Computed values

r2SCAN meta-GGA run on BaPtCm2O5 [P4/mbm] finished: maximum spin moment within an atomic sphere = 6.31 μB, energy by which the best altermagnetic configuration is favored over the best non-altermagnetic one = -0.4 meV per magnetic atom
r2SCAN meta-GGA run on La2Ag3AuAl4 [P-4m2] finished: lanthanum 5d density of states at the Fermi energy per eV per lanthanum atom = 1.25, lanthanum 4f density of states at the Fermi energy per eV per lanthanum atom = 0.088, silver 4d density of states at the Fermi energy per eV per silver atom = 0.085, gold 5d density of states at the Fermi energy per eV per gold atom = 0.13, aluminum 3p density of states at the Fermi energy per eV per aluminum atom = 0.57
r2SCAN+rVV10 run on Ag2AmBr8 [C2/m] finished: energy above hull (E_hull) = 93 meV/atom, cohesive energy (E_coh) = 2.64 eV per atom, calculated density = 5.02 g/cm³, ΔHf (incl. SOC) = -0.767 eV per atom
r2SCAN+rVV10 run on InSb2S4I [C2/m] finished: first-neighbor distance r(Sb–S) = 2.59 Å, first-neighbor distance r(In–S) = 2.61 Å, first-neighbor distance r(Sb–I) = 3.38 Å
r2SCAN meta-GGA run on TiTa2P [Cmcm] finished: Ta quadrupolar coupling magnitude = 1042 MHz, maximum tantalum nuclear quadrupole resonance (NQR) frequency = 209 MHz, EFG tensor eigenvalue Vzz for P = 2.04 ×10²¹ V/m², asymmetry parameter of the electric field gradient at P = 0.47
r2SCAN meta-GGA run on HfGaAl [Imma] finished: unscreened Drude plasma energy = 2.41 eV, minimum principal-axis bare plasma energy ħω_p,min = 2.32 eV, lowest plasmon energy = 17.01 eV, opaque-surface solar absorptance α_sol = 42 %, daylight transmittance of a 10 nm film = 14 %, spectral width of the hyperbolic regime = 0.00 eV
r2SCAN+rVV10 run on InSb3 [P4/nmm] finished: mean atoms-in-molecules (AIM) basin volume for In = 24.3 Å³, mean atoms-in-molecules (AIM) basin volume for Sb = 31.1 Å³
r2SCAN meta-GGA run on MgTiRuRh [F-43m] finished: optical absorption per unit volume of a small spherical particle in water between 400 and 700 nm = 10 μm²/μm³, optical absorption per unit volume of a small spherical particle in water between 700 and 1350 nm = 6.2 μm²/μm³
r2SCAN meta-GGA run on Ta3InC2 [P63/mmc] finished: Ta 5d orbital occupancy per atom = 3.9, occupied Ta 5d band centre relative to EF = -3.91 eV, In 5s orbital occupancy per atom = 1.0, occupied In 5s band centre relative to EF = -6.46 eV, In 5p orbital occupancy per atom = 2.2, occupied In 5p band centre relative to EF = -3.94 eV
r2SCAN meta-GGA run on La4Ni3Si [Pmm2] finished: cell volume per atom = 23.3 Å^3/atom
r2SCAN shifted to the HSE06 gap run on SrCaS6 [C2] finished: RI at 589 nm (along b) = 2.40, refractive index at 589 nm at 24° to the c axis = 2.40, n (λ = 589 nm, E at 23° to a) = 2.49
r2SCAN+rVV10 run on Pt2Te3 [R-3m] finished: modulus of elasticity in shear = 36.1 GPa, Young's modulus = 90.8 GPa, Poisson's ratio (μ) = 0.26, calculated density = 10.7 g/cm³, hydrostatic bulk modulus = 52.0 GPa, universal anisotropy index (5G_V/GR + KV/KR − 6) = 2.3
r2SCAN meta-GGA run on Zr4NiIr [I422] finished: optical absorption per unit volume of a small spherical particle in water between 400 and 700 nm = 15 μm²/μm³, optical absorption per unit volume of a small spherical particle in water between 700 and 1350 nm = 4.3 μm²/μm³
r2SCAN+rVV10 run on CuTe2I [P21/c] finished: C44 = 11.6 GPa, C55 = 9.0 GPa, C66 = 25.6 GPa, C15 = -0.5 GPa, C25 = 1.1 GPa, C35 = -0.4 GPa
r2SCAN meta-GGA run on Sr2EuTaO6 [R-3] finished: cell volume per atom = 14.5 Å^3/atom
r2SCAN+rVV10 run on KInTe2 [I4/mcm] finished: centre of gravity of the occupied Te 5s states with respect to the top of the valence band = -10.24 eV, Te 5p orbital occupancy per atom = 4.6, centre of gravity of the occupied Te 5p states with respect to the top of the valence band = -1.56 eV